Computed values

compound; space group; system; functional; remark; result
Co3Cr; Pm-3m; tungsten incorporated on the chromium sublattice (WCr), 1 in 8; GGA-PBEsol; -; spin polarisation near the Fermi level -27.50 %
Cu4Ni4Rh; I4/mmm; (001) face, 3.5 Å film; GGA-PBEsol; -; workfunction 5.0 eV
HgRh3PdLa; R3m; -; r²SCAN; -; calculated Eg 0.0 eV
In3Mg4; P6_3/m; (0001) face, 5.3 Å film; HISS; -; workfunction 4.0 eV
zircon-type CrLuO4; -; (110) face, 7.4 Å film; GGA-PBEsol; -; "DOS within ~0.2 eV of EF 0.542 states/eV per atom; spin polarisation near the Fermi level 98.64 %; maximum atom-resolved spin moment 1.323 μ_B"
RbIF; Fmmm; -; SevenNet-l3i5 (machine-learned potential); -; V/N 32 A^3/atom
Sn2Cu; -; film, in (001) orientation,, about 12 Å thick, with In for the outermost Sn; DFT-LDA; -; DOS within ~0.2 eV of EF 0.495 states/eV per atom
Zn2CdS3; R3m; (11-20) face, 3.9 Å film; r²SCAN; -; electron affinity χ 3.3 eV
PtRuW2; I4/mmm; (100) face, 5.8 Å film; r²SCAN; -; E_surf 3.5 J m⁻²
Na2FrP; Pmmn; arsenic incorporated on the phosphorus sublattice (AsP), 1 in 8; r²SCAN; -; "a-axis lattice constant 4.992 Å; b 7.072 Å; unit-cell parameter c 7.489 Å; average bond length at the dopant site (6 nearest neighbors) 3.003 Å; atomic volume change ΔΩ/Ω0 0.778 %"
ordered Mg0.2Hg0.8S0.2Te0.2Se0.6; Pm; -; PET-MAD-S 1.6 (machine-learned potential); -; "Voigt–Reuss–Hill shear modulus 13.54 GPa; VRH-averaged elastic modulus E 36.90 GPa; largest normal-mode wavenumber at the simulation cell's Brillouin-zone center 303.9 cm-1; E_mix (ref. MgHg4SSe4 and MgHg4STe4, both R3m) 11.00 meV/atom; Voigt-Reuss-Hill Poisson ratio ν_VRH 0.363; longitudinal acoustic velocity (polycrystalline average) 3.026 km s⁻¹"
Sr4Ag2Cu2Bi3As; Imm2; -; GGA-PBEsol; -; V/N 27 A^3/atom
In5NiY3; P-62m; (10-10) face, 12.8 Å film; HSEsol; doubtful; workfunction 3.7 eV
PdIrLa2; P2_1/m; -; GGA-PBEsol; -; shortest interatomic contact 2.928 Å
indium monoarsenide; P4_2/mnm; neutral indium self-interstitial (In_i), 32-atom cell; r²SCAN; -; max. displacement of host atoms 0.362 Å
AlZn4Au3Ba2; P-4m2; neutral zinc monovacancy (VZn) (site 2 of 3), 40-atom cell, from the pure elements; GGA-PBEsol; -; E_form 0.8 eV
ordered AlTeCl0.5Br0.5; Cm; neutral aluminum monovacancy (VAl) (next to 1 Br), 36-atom cell, from the pure elements; GAM; doubtful: it includes the strain energy of another functional's geometry; E_form 1.8 eV
Sc2CF2; P-3m1; sheet, 4 layers; HSE06+D3; -; energy of cleavage 0.4 J m⁻²
AgLaS2O8; P-3m1; -; r²SCAN; -; "threshold energy for strong absorption (10 per micrometer) 5.822 eV; R at 589 nm 6.954 %; index of refraction at 589 nm 1.716; imaginary part of the refractive index at 589 nm 0.000; index of refraction at 193 nm 1.866; imaginary part of the refractive index at 193 nm 0.191"
PtTe; R-3m; arsenic incorporated on the tellurium sublattice (AsTe), 1 in 14; HSE06+D3(BJ); -; DOS within ~0.4 eV of EF 0.363 states/eV per atom
WTa2; P-3m1; (11-20) face, 9.1 Å film; TM; -; workfunction 4.8 eV
ordered Ga0.75Al0.25P0.25As0.75; P3m1; -; AM05; -; calculated direct gap Eg,dir 0.941 eV
Li2LaSbO4; Imma; -; r²SCAN; -; me* 0.29 m_0
PdZrSi; P-62m; (10-10) face, 22.8 Å film; r2SCAN+SOC; -; workfunction 3.2 eV
PbSi4; Imm2; -; r²SCAN; -; "a-axis lattice constant 4.031 Å; b 20.30 Å; unit-cell parameter c 5.708 Å; density 4.544 g/cm3; average nearest-neighbor distance 2.404 Å; average bond length from Si to its 4 closest atoms 2.446 Å"
cadmium diiodide; -; nanosheet; r²SCAN; -; ionization potential (IP) 6.7 eV
Sn3AgCu2Sb3; R3; -; rVV10; -; "DOS within ~0.4 eV of EF 0.462 states/eV per atom; largest normal-mode wavenumber at the simulation cell's Brillouin-zone center 179.7 cm-1; E_mix (ref. CuSnSb and AgSnSb, both P3m1) 7.507 meV/atom"
FeCoSi; Pnma; (010) surface, 7.4 Å film; DFT-LDA; -; workfunction 5.2 eV
Cr2PbK2O8; R-3m; neutral lead-on-chromium antisite (PbCr), 26-atom cell; r2SCAN+rVV10; -; "net magnetic moment of the simulation cell (spin only) 2 μ_B; maximum atom-resolved spin moment 0.453 μ_B"
Sn3CdSe4; R-3m; (10-10) face, 6.0 Å film; HISS; -; calculated Eg 0.4 eV
SnW2Te4Se2; P1; -; r2SCAN+rVV10; -; DOS within ~0.4 eV of EF 0.399 states/eV per atom
Cd5ZnBa5; Amm2; -; r²SCAN; -; average bond length from Cd to its 3 closest atoms 3.050 Å